Formula; Symmetry; Method; Remark; Formation energy from the elements [eV/atom]
CsSrTlCl6; P312, no. 149; PBEsol+D3(BJ); doubtful: it includes the strain energy of another functional's geometry; -1.72